| Crystal | Symmetry | Method | Remark | Result |
|---|---|---|---|---|
| Nb6C5(021)/LiF(100) junction | - | r2SCAN+rVV10 | this method failed a lab check: work of separation | work of separation 0.608 J/m² |
| P42/mnm RuO2(100) on F-43m ZnS(110) | - | r2SCAN+rVV10 | - | shortest distance across 1.97 Å; interface dipole 0.183 eV |
| Ca2ZnN2(001)/AlAs(100) interface | - | r2SCAN+rVV10 with HSE06 band edges | - | valence offset (film less substrate) -0.216 eV; conduction offset (film less substrate) -0.597 eV |
| NaHoS2(10-14)/AlP(110) junction | - | r2SCAN+rVV10 | - | work of separation 0.850 J/m²; shortest distance across 2.42 Å; interface dipole -1.95 eV |
| Nb2CP | P63/mmc | r²SCAN | - | computed band gap 0.00 eV |
| InAs(100) with a Eu overlayer | - | r2SCAN with HSE06 band edges | this method failed a lab check: a barrier's change between two contacts on one III–V crystal; this method failed a lab check: a barrier's change between two nitrides or other such compounds on Si or Ge | electron barrier -0.780 eV; hole barrier 1.03 eV |
| PdSi(101)/TiSi2(010) [Fddd] junction | - | r2SCAN+rVV10 | - | work of separation 2.55 J/m²; shortest distance across 2.33 Å; contact potential 0.525 eV |
| ZnS(110) with a Nb overlayer | - | r2SCAN with HSE06 band edges | this method failed a lab check: a barrier's change between two contacts on one III–V crystal; this method failed a lab check: a barrier's change between two nitrides or other such compounds on Si or Ge | electron barrier 1.11 eV; hole barrier 2.25 eV |